hybrid DFT (HSE06) run on LiTlSe2 (P-4m2) finished: theoretical band gap Eg = 1.15 eV
r2SCAN+U+rVV10 run on CoMo(OH)6 (P21) finished: formation energy per atom = -1.27 eV per atom